Calculated properties

r²SCAN+SOC predicts that orthorhombic Ca3Nb3Ir6AlZn2 (space group F222, no. 22) has an E_f of -0.55 eV atom⁻¹.
WC gives the point defect V_O^{0} (site 1 of 2) in tetragonal Sr2Ti2O5 (space group P4/mmm, no. 123) (36-atom cell, chemical potentials of the pure elements) (remark: doubtful: it includes the strain energy of another functional's geometry) a defect formation energy of 5.53 eV.
PBEsol+DMFT predicts that a 2D form of monoclinic CuNb2Se6 (space group C2/m, no. 12) (1-layer slab) has a largest long-lived d-shell local moment in the paramagnetic state of 0.074 μ_B, a largest instantaneous d-electron local moment of 1.682 μ_B and a QP mass enhancement of 1.037.
DFT-PBEsol gives hexagonal CoCuSn2 (space group P-6m2, no. 187) (remark: without LO-TO splitting) a top zone-centre optical mode of 240 cm^-1.
DFT-r2SCAN predicts that the (110) surface of NiCu3 (space group P4/mmm) (3.5 Å film) (remark: doubtful) has a mean density of states in a window of roughly ±0.2 eV centred on EF of 0.613 states/eV per atom.
DFT-PBEsol predicts that CuAgHgSiS4 (space group I-4) has a bulk modulus B0 of 76 GPa.
rVV10 gives Hf2Ti2VSe10 (space group C2/m) a magnetic moment per atom of 0.09 μB per atom.
DFT-PBEsol predicts that a neutral Sr vacancy in Sr2TiAlO6 (space group Fm-3m) (40-atom cell) has a mean density of states in a window of roughly ±0.4 eV centred on EF of 0.649 states/eV per atom.